Computed values

Formula & Space group & Method & ΔH_f [eV per atom] \\
\hline
monoclinic Tl₂RbGd₃S₆ & C2/m & PET-OMat-S (machine-learned potential) & -1.63 \\